Simulation summary

[r2SCAN] HfPtAg2 [I4/mmm, No. 139], fixed HfPtPd2 cell: N(E) within ~0.2 eV of EF = 0.403 states/eV per atom, average Fermi velocity = 5.061 10⁵ m/s, intraband plasma frequency ωp (isotropic average) = 4.748 eV, intraband plasma frequency ωp (E ∥ ab) = 5.355 eV, intraband plasma energy for polarisation parallel to the c axis = 3.207 eV, orientationally averaged ρλ figure of merit = 15.08 10⁻¹⁶ Ω m²
[LDA] Ag5Cu [Pmmm, No. 47] (remark: without LO-TO splitting): highest Γ-point phonon frequency = 210 cm⁻¹
[r2SCAN] Sr2RuGa [R3m, No. 160]: N(E) within ~0.2 eV of EF = 0.819 states/eV per atom, intraband plasma frequency ωp (isotropic average) = 3.770 eV, intraband plasma frequency ωp (E ∥ ab) = 4.052 eV, intraband plasma energy for polarisation parallel to the c axis = 3.130 eV, orientationally averaged ρλ figure of merit = 15.96 10⁻¹⁶ Ω m², ρ0λ within the basal plane = 14.56 10⁻¹⁶ Ω m²
[PBEsol] CdZn2S3 [P3m1, No. 156], biaxial ε∥ = +0.8%, (11-20) plane: harmonic average of the effective mass of holes over crystal directions = 0.396 m0, strain energy Es = 0.875 meV/atom, average of the two in-plane principal stresses (tension taken as positive) = 1.000 GPa
[PBEsol] In3Al2P5 [I-4m2], +2% biaxial strain in the (001) plane, other dimensions held (remark: doubtful): mean clamped-ion dielectric constant = 10.20, direction-averaged n(0) = 3.194
[WC] Na2LiInI4 [I4/mmm]: lowest optical-branch frequency at the BZ center (negative for an imaginary mode) = -90.75 cm⁻¹
[LDA] Ca2CdO3 [Immm, No. 71]: calculated electronic band gap = 2.06 eV
[PBEsol] TiN [P-6m2]: formation energy from the elements = -1.60 eV/atom [measured: TiN (cubic, Fm-3m): formation enthalpy = -338 kJ/mol, or -1.75 eV/atom (298 K)]
[PBEsol] Cs2SnCl4Br2 [I4/mmm]: calculated electronic band gap = 1.96 eV
[OFR2] Ca3GaO [Pm-3m, No. 221]: N(E) within ~0.2 eV of EF = 0.695 states/eV per atom
[PET-OMAD-S+D3(BJ) (machine-learned potential)] KCdSb [P63/mmc]: formation energy from the elements = -0.34 eV/atom
[r2SCAN] TiVW2N2 [Imm2, No. 44]: calculated electronic band gap = 0.00 eV